* layered hexagonal (held flat) Al0.75Sc0.25N with Ga on 16.7% of the cation sites, clamped to the wurtzite phase's (0001) plane at -1% biaxial strain, one quasi-random Al28Sc12Ga8N48 cell: HSE06 on r2SCAN+rVV10 geometries (remark: this method missed its lab check) calculated band gap (counting any defect levels) 3.07 eV
* second transition state in the aqueous oxidation of the Al-Sb bond of Al(OH)2(H2O)-SbH2 (a cluster model of AlSb) by H2O2, 3 further explicit waters, etchant at 1 mol/L, multistep oxidation; at this point: 3 H transfers: ωB97M-V/SMD//B3LYP-D4 Al-Sb Wiberg bond order (bond to the leaving group) 0.78, intrinsic atomic orbital charge on the central Al 1.21 e, intrinsic atomic orbital charge on the leaving Sb -0.15 e
* 4H-SiC, iron interstitial defect (Fe_i), direction-averaged, 4H stacking, uncharged defects with 2 unpaired e⁻ each: PBEsol (partly with r2SCAN force constants) + T-matrix and Boltzmann transport (remark: the same calculation in r2SCAN missed its lab check; leaves out scattering by the defect's spin or reorientation; from a small supercell, whose images affect the defect strongly; rough, as its distortion may be an artifact of one k-point) threshold defect concentration (lowering the lattice thermal conductivity at 300 K by 10%) 2.4e+18 cm⁻³, threshold defect concentration (lowering the lattice thermal conductivity at 300 K by 50%) 3.9e+19 cm⁻³
* the gas-phase reaction AlH2(hfac) → AlH2 + hfac, hfac: hexafluoroacetylacetonate: a collision-limit estimate on CCSD(T)//PBE0-D3(BJ) with Lindemann falloff (remark: not checked against measurements) log10 of an upper bound on the rate constant in s⁻¹ (300 °C, in 100 Pa of N2) -31.9